DFT (PBEsol) predicts that TiMnIrCu [P4_2/mmc, no. 131] has an elastic constant C13 of 166.7 GPa, an elastic constant C33 of 325.3 GPa, an elastic constant C44 of 128.5 GPa, a largest spin moment on one atom of 2.683 μB, a Poisson's ratio (Hill average) of 0.297 and a longitudinal speed of sound in a polycrystal of 5.196 km/s.

rVV10 predicts that C18H14O2Te2 [P-1, no. 2] has a volume of 11.5 Å³ per atom.

hybrid DFT (HSE06) predicts that NbNiSi3 [Cmmm, no. 65] (+1.6% uniaxial deformation along [001]) has a density of states within about 0.2 eV of the Fermi level of 0.397 states/eV per atom, an energy relative to the unstrained cell of 2.480 meV/atom and a uniaxial stress, positive in tension of 3.575 GPa.

MACE-MPA-0 (machine-learned potential) predicts that RhNiAgRu3 [Amm2, no. 38] (remark: without LO-TO splitting) has a top optical phonon of 262 cm⁻¹.

rVV10 predicts that C5FeSe5 [C2/c, no. 15] (+1% isotropic strain within the (100) plane) has a hole mass (harmonic mean over directions) of 1.124 m_e, an energy relative to the unstrained cell of 0.225 meV/atom and a mean in-plane stress, positive in tension of 0.155 GPa.

DFT-LDA predicts that C12H8AgN5O3 [C2, no. 5] (at 2 gigapascals) has a hole mass (harmonic mean over directions) of 3.324 m_e.

TM gives SrMg2O3 [Immm, no. 71] (using the BaMg2O3 cell parameters) a mean electron mass of 0.35 electron masses.

MACE-MPA-0 (machine-learned potential) gives BaSrCo4C4 [I422, no. 97] an energy of formation of 0.12 eV per atom.

PET-MAD-S 1.6 (machine-learned potential) predicts that C2Si3 [Imma] (at 3 GPa) has a volume of 11.8 Å³ per atom.

optB88-vdW predicts that MnFePtCo [Imm2, no. 44] has a net moment of 0.00 μB per atom.

DFT (PBEsol) predicts that LiGaCl3Br [P1] has a density of 2.564 g/cm³ and a mean distance from the Li site to its 4 nearest neighbours of 2.416 Å.

rev-vdW-DF2 gives ZrTeS2 [Pm, no. 6] (+3% isotropic strain within the (001) plane) a volume of 24.6 Å³ per atom.

TPSS gives L10 FeNi a density of states within about 0.2 eV of the Fermi level of 0.574 states/eV per atom, a mean Fermi velocity of 5.222 10⁵ m/s, a spin polarisation near the Fermi level of -48.65 % and a largest spin moment on one atom of 2.735 μB. As measured, Fe0.5Ni0.5 (alloy, Fm-3m) has an ordered moment of 2.54 μB (single crystal, for Fe, 300 K, disordered, neutron scattering).

rVV10 predicts that C13H6Se12 [P-1] has a volume of 17.0 Å³ per atom.

r²SCAN+rVV10+SOC gives ZrTeClI [R3m] a mean electron mass of 1.14 electron masses.

PBE0 predicts that RbMg4Sb3 [P4/mmm, no. 123] (+0.5% uniaxial deformation along [001]) has a volume of 31.4 Å³ per atom.